Ga3 La1 O7 Sr1 (Cmm2)
functional: r2SCAN, quasi-harmonic to first order
mean linear thermal expansion at 300 K by r2SCAN: 8.6 10⁻⁶/K
mean linear thermal expansion from 300 to 1000 K by r2SCAN: 9.8 10⁻⁶/K
mean Grüneisen parameter at 300 K by r2SCAN: 1.21
thermal pressure coefficient at 300 K by r2SCAN: 2.71 MPa/K

NaNb₃O₈ (sodium triniobate) (P2₁/c)
functional: r2SCAN, quasi-harmonic to first order
mean linear thermal expansion at 300 K by r2SCAN: 7.7 10⁻⁶/K
mean linear thermal expansion from 300 to 1000 K by r2SCAN: 8.8 10⁻⁶/K
mean Grüneisen parameter at 300 K by r2SCAN: 0.91
thermal pressure coefficient at 300 K by r2SCAN: 2.33 MPa/K

Ga2 Y2 Zn15 (R3̄m)
functional: r2SCAN, quasi-harmonic to first order
mean linear thermal expansion at 300 K by r2SCAN: 18.6 10⁻⁶/K
mean Grüneisen parameter at 300 K by r2SCAN: 1.98
thermal pressure coefficient at 300 K by r2SCAN: 5.02 MPa/K

Hf3 Si4 Zr2 (P2₁/c)
functional: r2SCAN, quasi-harmonic to first order
mean linear thermal expansion at 300 K by r2SCAN: 7.3 10⁻⁶/K
mean linear thermal expansion from 300 to 1000 K by r2SCAN: 8.0 10⁻⁶/K
mean Grüneisen parameter at 300 K by r2SCAN: 1.54
thermal pressure coefficient at 300 K by r2SCAN: 3.22 MPa/K

La3 N6 V2 (I4/mmm)
functional: r2SCAN, quasi-harmonic to first order
mean linear thermal expansion at 300 K by r2SCAN: 9.0 10⁻⁶/K
mean linear thermal expansion from 300 to 1000 K by r2SCAN: 10.02 10⁻⁶/K
mean Grüneisen parameter at 300 K by r2SCAN: 1.79
thermal pressure coefficient at 300 K by r2SCAN: 4.29 MPa/K

Be1 Cu2 Ge1 Se4 (I4̄)
functional: r2SCAN, quasi-harmonic to first order
mean linear thermal expansion at 300 K by r2SCAN: 10.2 10⁻⁶/K
mean linear thermal expansion from 300 to 1000 K by r2SCAN: 11.1 10⁻⁶/K
mean Grüneisen parameter at 300 K by r2SCAN: 1.16
thermal pressure coefficient at 300 K by r2SCAN: 2.16 MPa/K

Er1 O1 Si1 (R3̄m)
functional: r2SCAN, quasi-harmonic to first order
mean linear thermal expansion at 300 K by r2SCAN: 7.4 10⁻⁶/K
mean linear thermal expansion from 300 to 1000 K by r2SCAN: 8.4 10⁻⁶/K
mean Grüneisen parameter at 300 K by r2SCAN: 1.25
thermal pressure coefficient at 300 K by r2SCAN: 2.59 MPa/K
thermal expansion along a at 300 K by r2SCAN: 6.0 10⁻⁶/K
thermal expansion along b at 300 K by r2SCAN: 6.0 10⁻⁶/K

Fe5 Pd7 (P4/mmm)
functional: r2SCAN, quasi-harmonic to first order
mean linear thermal expansion at 300 K by r2SCAN: 13.69 10⁻⁶/K
mean linear thermal expansion from 300 to 1000 K by r2SCAN: 14.4 10⁻⁶/K
mean Grüneisen parameter at 300 K by r2SCAN: 2.52
thermal pressure coefficient at 300 K by r2SCAN: 7.23 MPa/K

MgB₄ (magnesium tetraboride) (Pnma)
functional: r2SCAN+rVV10, quasi-harmonic to first order
mean linear thermal expansion at 300 K by r2SCAN: 5.9 10⁻⁶/K
mean linear thermal expansion from 300 to 1000 K by r2SCAN: 8.5 10⁻⁶/K
mean Grüneisen parameter at 300 K by r2SCAN: 1.09
thermal pressure coefficient at 300 K by r2SCAN: 2.81 MPa/K

Cu2 Ge2 Y1 (I4/mmm)
functional: r2SCAN, quasi-harmonic to first order
mean linear thermal expansion at 300 K by r2SCAN: 13.6 10⁻⁶/K
mean linear thermal expansion from 300 to 1000 K by r2SCAN: 14.1 10⁻⁶/K
mean Grüneisen parameter at 300 K by r2SCAN: 1.87
thermal pressure coefficient at 300 K by r2SCAN: 4.41 MPa/K

Sn3SiO8 (Immm)
functional: r2SCAN, quasi-harmonic to first order
mean linear thermal expansion at 300 K by r2SCAN: 5.4 10⁻⁶/K
mean linear thermal expansion from 300 to 1000 K by r2SCAN: 6.9 10⁻⁶/K
mean Grüneisen parameter at 300 K by r2SCAN: 1.26
thermal pressure coefficient at 300 K by r2SCAN: 3.36 MPa/K
thermal expansion along a at 300 K by r2SCAN: 1.8 10⁻⁶/K
thermal expansion along b at 300 K by r2SCAN: 8.7 10⁻⁶/K

Mn1 U1 (I2₁3)
functional: r2SCAN, quasi-harmonic to first order
mean linear thermal expansion at 300 K by r2SCAN: 13.92 10⁻⁶/K
mean linear thermal expansion from 300 to 1000 K by r2SCAN: 13.9 10⁻⁶/K
mean Grüneisen parameter at 300 K by r2SCAN: 1.19
thermal pressure coefficient at 300 K by r2SCAN: 2.84 MPa/K

La1 Ni1 P1 (P6₃/mmc)
functional: r2SCAN, quasi-harmonic to first order
mean linear thermal expansion at 300 K by r2SCAN: 10.3 10⁻⁶/K
mean linear thermal expansion from 300 to 1000 K by r2SCAN: 11.0 10⁻⁶/K
mean Grüneisen parameter at 300 K by r2SCAN: 1.654
thermal pressure coefficient at 300 K by r2SCAN: 3.38 MPa/K

B1 Cu2 In1 Se4 (I4̄2m)
functional: r2SCAN, quasi-harmonic to first order
mean linear thermal expansion at 300 K by r2SCAN: 9.7 10⁻⁶/K
mean linear thermal expansion from 300 to 1000 K by r2SCAN: 10.6 10⁻⁶/K
mean Grüneisen parameter at 300 K by r2SCAN: 1.18
thermal pressure coefficient at 300 K by r2SCAN: 2.18 MPa/K
thermal expansion along a at 300 K by r2SCAN: 8.5 10⁻⁶/K
thermal expansion along b at 300 K by r2SCAN: 8.5 10⁻⁶/K

Ba2 N3 Ta1 (C2/c)
functional: r2SCAN, quasi-harmonic to first order
mean linear thermal expansion at 300 K by r2SCAN: 10.5 10⁻⁶/K
mean linear thermal expansion from 300 to 1000 K by r2SCAN: 11.2 10⁻⁶/K
mean Grüneisen parameter at 300 K by r2SCAN: 1.20
thermal pressure coefficient at 300 K by r2SCAN: 2.03 MPa/K

delta-NiIn (Pm3̄m)
functional: r2SCAN, quasi-harmonic to first order
mean linear thermal expansion at 300 K by r2SCAN: 17.9 10⁻⁶/K
mean Grüneisen parameter at 300 K by r2SCAN: 2.68
thermal pressure coefficient at 300 K by r2SCAN: 7.15 MPa/K

orthorhombic barium metaniobate (C222₁)
functional: r2SCAN, quasi-harmonic to first order
mean linear thermal expansion at 300 K by r2SCAN: 9.3 10⁻⁶/K
mean linear thermal expansion from 300 to 1000 K by r2SCAN: 10.0 10⁻⁶/K
mean Grüneisen parameter at 300 K by r2SCAN: 1.11
thermal pressure coefficient at 300 K by r2SCAN: 2.58 MPa/K

rock-salt baria (Fm3̄m)
functional: r2SCAN, quasi-harmonic to first order
mean linear thermal expansion at 300 K by r2SCAN: 15.2 10⁻⁶/K
mean linear thermal expansion from 300 to 1000 K by r2SCAN: 15.7 10⁻⁶/K
mean Grüneisen parameter at 300 K by r2SCAN: 1.86
thermal pressure coefficient at 300 K by r2SCAN: 3.39 MPa/K
expt.: linear thermal expansion coefficient = 17.8 10⁻⁶/K (B1, 293 to 1148 K), Grüneisen parameter = 1.56

L10 NiCu
functional: r2SCAN, quasi-harmonic to first order
mean linear thermal expansion at 300 K by r2SCAN: 13.0 10⁻⁶/K
mean linear thermal expansion from 300 to 1000 K by r2SCAN: 14.0 10⁻⁶/K
mean Grüneisen parameter at 300 K by r2SCAN: 1.99
thermal pressure coefficient at 300 K by r2SCAN: 7.21 MPa/K

Cu2AlBS4 (I-4)
functional: r2SCAN, quasi-harmonic to first order
mean linear thermal expansion at 300 K by r2SCAN: 8.7 10⁻⁶/K
mean linear thermal expansion from 300 to 1000 K by r2SCAN: 10.0 10⁻⁶/K
mean Grüneisen parameter at 300 K by r2SCAN: 1.242
thermal pressure coefficient at 300 K by r2SCAN: 2.61 MPa/K

MAX-phase niobium gallium carbide
functional: r2SCAN, quasi-harmonic to first order
mean linear thermal expansion at 300 K by r2SCAN: 6.9 10⁻⁶/K
mean linear thermal expansion from 300 to 1000 K by r2SCAN: 7.73 10⁻⁶/K
mean Grüneisen parameter at 300 K by r2SCAN: 1.58
thermal pressure coefficient at 300 K by r2SCAN: 3.80 MPa/K

VO2(B) (C2/m)
functional: r2SCAN, quasi-harmonic to first order
mean linear thermal expansion at 300 K by r2SCAN: 4.6 10⁻⁶/K
mean linear thermal expansion from 300 to 1000 K by r2SCAN: 5.3 10⁻⁶/K
mean Grüneisen parameter at 300 K by r2SCAN: 0.81
thermal pressure coefficient at 300 K by r2SCAN: 2.28 MPa/K
expt.: VO2 (monoclinic, low-temperature, P21/c): linear thermal expansion coefficient = 6.4 10⁻⁶/K (290 to 335 K, average over directions)

N1 Ti1 Zr1 (Pmmn)
functional: r2SCAN, quasi-harmonic to first order
mean linear thermal expansion at 300 K by r2SCAN: 6.4 10⁻⁶/K
mean linear thermal expansion from 300 to 1000 K by r2SCAN: 7.38 10⁻⁶/K
mean Grüneisen parameter at 300 K by r2SCAN: 1.22
thermal pressure coefficient at 300 K by r2SCAN: 2.89 MPa/K

Al1 C1 Mn3 (Pm3̄m)
functional: r2SCAN, quasi-harmonic to first order
mean linear thermal expansion at 300 K by r2SCAN: 8.4 10⁻⁶/K
mean linear thermal expansion from 300 to 1000 K by r2SCAN: 9.5 10⁻⁶/K
mean Grüneisen parameter at 300 K by r2SCAN: 1.02
thermal pressure coefficient at 300 K by r2SCAN: 2.87 MPa/K